DFT results

| formula | theory | remark | energy change on adsorbing an isolated atom on the surface (negative if bound) [eV] |
|---|---|---|---|
| single Os adatom on clean InP(110) | DFT-PBEsol | the same calculation in r2SCAN+rVV10 missed its lab check on metal adatoms; the adatom is metastable, as it's lower once it enters or rearranges the surface | -4.976 |
| one adsorbed O atom on an Pt(100) substrate | RPBE | not checked against measurements | -3.927 |
| single chromium adatom on the clean (001) face of tetragonal W₂N isostructural with β-Mo₂N | rev-vdW-DF2 | the same calculation in r2SCAN+rVV10 missed its lab check on metal adatoms; the adatom is metastable, as it's lower once it enters or rearranges the surface; the surface is metastable, as it has a lower form | -2.965 |
| single V adatom on clean TaC(100) | RPBE | the same calculation in r2SCAN+rVV10 missed its lab check on metal adatoms | -2.765 |
| one adsorbed Pb atom on an W(110) substrate | DFT-PBEsol | the same calculation in r2SCAN+rVV10 missed its lab check on metal adatoms | -4.403 |
| one Pb atom adsorbed on Si(111) with each topmost Si atom capped by a single Cl | DFT-PBEsol | the same calculation in r2SCAN+rVV10 missed its lab check on metal adatoms | -1.392 |
| adsorbed Pd monomer on two Pd monolayers grown pseudomorphically on Mo(110) | DFT-PBEsol | the same calculation in r2SCAN+rVV10 missed its lab check on metal adatoms; the adatom is partly embedded, or the surface buckles under it; probably depends on the cell's size; the added element's arrangement is assumed | -3.532 |
| a single Ni adatom on graphene under 1.5% of biaxial tension | rev-vdW-DF2 | the same calculation in r2SCAN+rVV10 missed its lab check on metal adatoms; the program warned about an electronic state | -1.712 |
| a single Mg adatom on monolayer 1T-ZrS2 | HSE06+D3(BJ)//r2SCAN+rVV10 | the same calculation in r2SCAN+rVV10 missed its lab check on metal adatoms; the program warned about an electronic state; may depend on the cell and k-mesh | -1.764 |
| single Ru adatom on a coherently strained Co bilayer on a substrate of Rh(111) | RPBE | the same calculation in r2SCAN+rVV10 missed its lab check on metal adatoms; it's partly embedded in the top layer; functionals disagree on its spin; the added element's arrangement is assumed | -4.478 |
| lone fluorine adatom on monolayer MoTe₂ | DFT-PBEsol | not checked against measurements | -2.683 |
| a single Ni adatom on Al(111) under 1.5% of biaxial tension | DFT-PBEsol | the same calculation in r2SCAN+rVV10 missed its lab check on metal adatoms | -4.768 |
| atomic Rh on a single HfS₂ sheet (1T polytype, isolated adatom) | HSE06+D3(BJ)//r2SCAN+rVV10 | the same calculation in r2SCAN+rVV10 missed its lab check on metal adatoms | -3.944 |
| single Co adatom on one layer of pseudomorphic Ni on Cu(111) | r2SCAN+rVV10 | this method missed its lab check on metal adatoms; the added element's arrangement is assumed | -3.727 |
| atomic Ge on a single SnS₂ sheet (1T polytype, isolated adatom) | HSE06+D3(BJ)//r2SCAN+rVV10 | not checked against measurements | -2.286 |
| Cu single adatom on one-layer WSe₂, 1.5% biaxial stretch | HSE06+D3(BJ)//r2SCAN+rVV10 | the same calculation in r2SCAN+rVV10 missed its lab check on metal adatoms | -1.095 |
| adsorbed Ru monomer on Au(111) stretched biaxially by 3% | DFT-PBEsol | the same calculation in r2SCAN+rVV10 missed its lab check on metal adatoms; the adatom is metastable, as it's lower once it enters or rearranges the surface | -3.934 |
| one adsorbed H atom on an Hf(0001) substrate | RPBE | not checked against measurements; the slab's magnetism may be an artefact | -3.265 |
| atomic Cr on a single PtS₂ sheet (1T polytype, isolated adatom) | DFT-PBEsol | the same calculation in r2SCAN+rVV10 missed its lab check on metal adatoms; a closer site of lower spin may have been missed | -2.070 |
| single Co adatom on a coherently strained Rh bilayer on a substrate of Ir(111) | r2SCAN+rVV10 | this method missed its lab check on metal adatoms; the program warned about an electronic state; the slab's magnetism may be an artefact; the added element's arrangement is assumed | -3.973 |
| isolated boron adatom supported on monolayer hexagonal BN | r2SCAN+rVV10 | not checked against measurements | -0.657 |
| lone hydrogen adatom on monolayer MoSe₂ | DFT-PBEsol | not checked against measurements | -1.119 |
| one adsorbed Rh atom on an Nb(110) substrate | DFT-PBEsol | the same calculation in r2SCAN+rVV10 missed its lab check on metal adatoms | -6.878 |
| single Mg adatom on clean TiC(100) | rev-vdW-DF2 | the same calculation in r2SCAN+rVV10 missed its lab check on metal adatoms | -0.862 |